First-principles data

rVV10 predicts that W$_2$Nb$_2$SeS$_3$Te$_4$ (P3m1) has a D$_{calc}$ of 7.260 g cm⁻³, a mean nearest-neighbour distance of 2.610 Å, a unit cell dimension a of 3.491 Å, a length of lattice vector c of 26.85 Å, a mean interatomic distance between sulfur and its 3 nearest neighbouring atoms of 2.483 Å and a mean interatomic distance between selenium and its 3 nearest neighbouring atoms of 2.611 Å.
DFT-PBE predicts that MgCdZn$_6$O$_8$ (Cm) has a D$_{calc}$ of 5.320 g cm⁻³, a mean nearest-neighbour distance of 2.008 Å, a unit cell dimension a of 10.70 Å, a unit-cell parameter b of 6.644 Å, a length of lattice vector c of 7.851 Å and a conventional unit-cell parameter β of 132.7 °.
DFT-PBEsol gives ZnCdS2 (P-4m2) a D$_{calc}$ of 4.605 g cm⁻³, a mean nearest-neighbour distance of 2.381 Å, a mean interatomic distance between cadmium and its 4 nearest neighbouring atoms of 2.506 Å and a mean interatomic distance between zinc and its 4 nearest neighbouring atoms of 2.339 Å.
DFT-PBEsol predicts that Nb2ZrSnO8 (I-42m) has a D$_{calc}$ of 6.722 g cm⁻³, a mean nearest-neighbour distance of 2.066 Å, a unit cell dimension a of 5.023 Å, a length of lattice vector c of 10.26 Å, a mean interatomic distance between zirconium and its 4 nearest neighbouring atoms of 2.068 Å and a mean interatomic distance between tin and its 4 nearest neighbouring atoms of 2.157 Å.
DFT-PBEsol gives Sr3Sc2S6 (I4/mmm) a D$_{calc}$ of 3.312 g cm⁻³, a mean nearest-neighbour distance of 2.557 Å, a unit cell dimension a of 4.830 Å, a length of lattice vector c of 23.43 Å and a mean interatomic distance between strontium and its 8 nearest neighbouring atoms of 3.217 Å.
DFT-PBEsol gives Al$_3$Ga$_5$Te$_2$Se$_2$S$_4$ (P1) a D$_{calc}$ of 3.920 g cm⁻³, a mean nearest-neighbour distance of 2.361 Å, a unit cell dimension a of 6.959 Å, a unit-cell parameter b of 6.966 Å, a length of lattice vector c of 10.02 Å and a mean interatomic distance between aluminum and its 4 nearest neighbouring atoms of 2.404 Å.
DFT-PBEsol predicts that Sb3AlGa2P2As4 (Cm) has a D$_{calc}$ of 5.257 g cm⁻³, a mean nearest-neighbour distance of 2.484 Å, a unit cell dimension a of 15.25 Å, a unit-cell parameter b of 3.999 Å, a length of lattice vector c of 9.706 Å and a conventional unit-cell parameter β of 107.6 °.
DFT-PBE predicts that ordered ZnSe$_{0.75}$S$_{0.25}$ (P$\bar{4}$3m) has a D$_{calc}$ of 4.848 g cm⁻³, a mean nearest-neighbour distance of 2.420 Å, a unit cell dimension a of 5.664 Å, a mean interatomic distance between sulfur and its 4 nearest neighbouring atoms of 2.387 Å and a mean interatomic distance between selenium and its 4 nearest neighbouring atoms of 2.475 Å.
r²SCAN+D3(BJ) gives Hg3BiSbS2Cl8 (Cm) a D$_{calc}$ of 5.326 g cm⁻³, a mean nearest-neighbour distance of 2.536 Å, a unit cell dimension a of 12.98 Å, a unit-cell parameter b of 7.443 Å, a length of lattice vector c of 9.223 Å and a conventional unit-cell parameter β of 116.4 °.
rVV10 predicts that SnW3S4Se4 (P-6m2) has a D$_{calc}$ of 7.307 g cm⁻³, a mean nearest-neighbour distance of 2.643 Å, a unit cell dimension a of 3.264 Å, a length of lattice vector c of 27.44 Å, a mean interatomic distance between tungsten and its 6 nearest neighbouring atoms of 2.487 Å and a mean interatomic distance between tin and its 6 nearest neighbouring atoms of 3.113 Å.
DFT-r2SCAN gives Cs$_2$Pb$_2$Br$_3$Cl$_3$ (Fmmm) a D$_{calc}$ of 4.360 g cm⁻³, a mean nearest-neighbour distance of 3.119 Å, a unit cell dimension a of 11.32 Å, a unit-cell parameter b of 11.62 Å, a length of lattice vector c of 11.89 Å and a mean interatomic distance between bromine and its 2 nearest neighbouring atoms of 2.972 Å.
DFT-PBEsol gives La$_4$Sc$_3$InO$_{12}$ (P$\bar{1}$) a D$_{calc}$ of 6.221 g cm⁻³, a mean nearest-neighbour distance of 2.150 Å, a unit cell dimension a of 5.656 Å, a unit-cell parameter b of 5.816 Å, a length of lattice vector c of 8.092 Å and a mean interatomic distance between indium and its 6 nearest neighbouring atoms of 2.160 Å.
DFT-r2SCAN gives Al$_3$PSbAs (Cm) a D$_{calc}$ of 3.549 g cm⁻³, a mean nearest-neighbour distance of 2.443 Å, a unit cell dimension a of 17.76 Å, a unit-cell parameter b of 4.083 Å, a length of lattice vector c of 8.185 Å and a conventional unit-cell parameter β of 103.4 °.
DFT-PBE gives Sc$_2$Al$_3$InN$_6$ (P1) a D$_{calc}$ of 4.041 g cm⁻³, a mean nearest-neighbour distance of 1.954 Å, a unit cell dimension a of 5.788 Å, a unit-cell parameter b of 5.805 Å, a length of lattice vector c of 6.157 Å and a mean interatomic distance between indium and its 4 nearest neighbouring atoms of 2.160 Å.
DFT-PBE predicts that Sc$_4$InAlBN$_7$ (Cm) has a D$_{calc}$ of 4.559 g cm⁻³, a mean nearest-neighbour distance of 1.970 Å, a unit cell dimension a of 13.73 Å, a unit-cell parameter b of 3.072 Å, a length of lattice vector c of 8.099 Å and a conventional unit-cell parameter β of 113.4 °.
DFT-PBE gives TiGeSi2N4O2 (P1) a D$_{calc}$ of 3.181 g cm⁻³, a mean nearest-neighbour distance of 1.715 Å, a unit cell dimension a of 5.084 Å, a unit-cell parameter b of 5.513 Å, a length of lattice vector c of 5.545 Å and a mean interatomic distance between germanium and its 4 nearest neighbouring atoms of 1.833 Å.
DFT-PBEsol gives LaYCl$_6$ (P$\bar{6}$) a D$_{calc}$ of 3.755 g cm⁻³, a mean nearest-neighbour distance of 2.834 Å, a unit cell dimension a of 7.356 Å, a length of lattice vector c of 4.157 Å, a mean interatomic distance between lanthanum and its 9 nearest neighbouring atoms of 2.904 Å and a mean interatomic distance between yttrium and its 9 nearest neighbouring atoms of 2.822 Å.
DFT-PBEsol predicts that W$_2$CrMoO$_{12}$ (Pmm2) has a D$_{calc}$ of 5.393 g cm⁻³, a mean nearest-neighbour distance of 1.744 Å, a unit cell dimension a of 5.469 Å, a unit-cell parameter b of 7.221 Å, a length of lattice vector c of 5.517 Å and a mean interatomic distance between molybdenum and its 4 nearest neighbouring atoms of 1.778 Å.
DFT-PBEsol gives K3NaH4 (Pm-3m) a D$_{calc}$ of 1.484 g cm⁻³, a mean nearest-neighbour distance of 2.723 Å, a unit cell dimension a of 5.446 Å, a mean interatomic distance between sodium and its 6 nearest neighbouring atoms of 2.723 Å and a mean interatomic distance between potassium and its 6 nearest neighbouring atoms of 2.723 Å.
DFT-PBEsol predicts that Ca3MgF8 (Pm-3m) has a D$_{calc}$ of 3.306 g cm⁻³, a mean nearest-neighbour distance of 2.244 Å, a unit cell dimension a of 5.301 Å, a mean interatomic distance between calcium and its 8 nearest neighbouring atoms of 2.322 Å and a mean interatomic distance between magnesium and its 8 nearest neighbouring atoms of 2.218 Å.
DFT-PBEsol predicts that Sn$_2$Pb$_3$Ge$_5$ (C2) has a D$_{calc}$ of 6.679 g cm⁻³, a mean nearest-neighbour distance of 2.679 Å, a unit cell dimension a of 13.93 Å, a unit-cell parameter b of 6.245 Å, a length of lattice vector c of 9.861 Å and a conventional unit-cell parameter β of 134.9 °.
DFT-PBEsol gives ScAl5In2N8 (P2/m) a D$_{calc}$ of 5.556 g cm⁻³, a mean nearest-neighbour distance of 2.079 Å, a unit cell dimension a of 5.218 Å, a unit-cell parameter b of 3.014 Å, a length of lattice vector c of 10.06 Å and a conventional unit-cell parameter β of 99.95 °.
DFT-PBEsol predicts that ordered Ta$_{0.75}$Nb$_{0.25}$P (C2) has a D$_{calc}$ of 10.18 g cm⁻³, a mean nearest-neighbour distance of 2.512 Å, a unit cell dimension a of 4.684 Å, a unit-cell parameter b of 11.29 Å, a length of lattice vector c of 4.684 Å and a conventional unit-cell parameter β of 90.09 °.
DFT-r2SCAN predicts that MgZn$_4$S$_3$O$_2$ (Imm2) has a D$_{calc}$ of 4.217 g cm⁻³, a mean nearest-neighbour distance of 2.090 Å, a unit cell dimension a of 3.609 Å, a unit-cell parameter b of 18.17 Å, a length of lattice vector c of 4.971 Å and a mean interatomic distance between oxygen and its 4 nearest neighbouring atoms of 2.027 Å.
DFT-PBE gives Si3GeC4 (P-43m) a D$_{calc}$ of 3.902 g cm⁻³, a mean nearest-neighbour distance of 1.912 Å, a unit cell dimension a of 4.435 Å, a mean interatomic distance between silicon and its 4 nearest neighbouring atoms of 1.903 Å and a mean interatomic distance between germanium and its 4 nearest neighbouring atoms of 1.975 Å.
DFT-PBE gives ordered Sn$_{0.5}$Si$_{0.375}$Ge$_{0.125}$ (Cm) a D$_{calc}$ of 4.641 g cm⁻³, a mean nearest-neighbour distance of 2.523 Å, a unit cell dimension a of 15.93 Å, a unit-cell parameter b of 4.311 Å, a length of lattice vector c of 7.437 Å and a conventional unit-cell parameter β of 117.7 °.
DFT-r2SCAN gives BaSrHf2O6 (Cmmm) a D$_{calc}$ of 7.980 g cm⁻³, a mean nearest-neighbour distance of 2.217 Å, a unit cell dimension a of 8.239 Å, a unit-cell parameter b of 8.270 Å, a length of lattice vector c of 4.140 Å and a mean interatomic distance between hafnium and its 6 nearest neighbouring atoms of 2.070 Å.
DFT-r2SCAN predicts that Mg$_2$Sn$_2$SiGeO$_{10}$ (Cm) has a D$_{calc}$ of 4.955 g cm⁻³, a mean nearest-neighbour distance of 1.889 Å, a unit cell dimension a of 9.866 Å, a unit-cell parameter b of 3.756 Å, a length of lattice vector c of 9.889 Å and a conventional unit-cell parameter β of 90.28 °.
DFT-PBE gives Co$_2$O$_3$ (R$\bar{3}$c) a D$_{calc}$ of 6.358 g cm⁻³, a mean nearest-neighbour distance of 1.900 Å, a unit cell dimension a of 4.801 Å, a length of lattice vector c of 13.02 Å and a mean interatomic distance between cobalt and its 6 nearest neighbouring atoms of 1.918 Å. Experimentally, Co2O3 (phase not stated) has a density of 5.18 g/cm³ (given as specific gravity).
DFT-PBE predicts that Zn$_2$GeSiN$_4$ (Pc) has a D$_{calc}$ of 5.358 g cm⁻³, a mean nearest-neighbour distance of 1.860 Å, a unit cell dimension a of 5.161 Å, a unit-cell parameter b of 6.407 Å, a length of lattice vector c of 5.390 Å and a conventional unit-cell parameter β of 90.01 °.
DFT-PBEsol gives Mg$_2$ZnHgSeTe$_3$ (Pm) a D$_{calc}$ of 5.267 g cm⁻³, a mean nearest-neighbour distance of 2.653 Å, a unit cell dimension a of 7.664 Å, a unit-cell parameter b of 4.413 Å, a length of lattice vector c of 7.665 Å and a conventional unit-cell parameter β of 109.3 °.
DFT-PBEsol gives Ta$_2$W$_2$C$_3$N (Fmm2) a D$_{calc}$ of 15.21 g cm⁻³, a mean nearest-neighbour distance of 2.195 Å, a unit cell dimension a of 5.691 Å, a unit-cell parameter b of 5.879 Å, a length of lattice vector c of 10.18 Å and a mean interatomic distance between nitrogen and its 6 nearest neighbouring atoms of 2.215 Å.